Crystal & Case & Method & Remark & Mean ICOHP of the intact back bonds to Zr before the modification (surface O bonded to 1 H of the added atoms) [eV] & Mean ICOHP of the intact back bonds to Zr after the modification (surface O bonded to 1 H of the added atoms) [eV] \\
\hline
fluorinated monoclinic ZrO$_2$(001) with 7.5 bridging F/nm², after adsorption of 1.9 HF/nm² & A = 1.07 nm² per surface cell & r2SCAN+rVV10 & from a provisional projection & -6.77 & -4.42 \\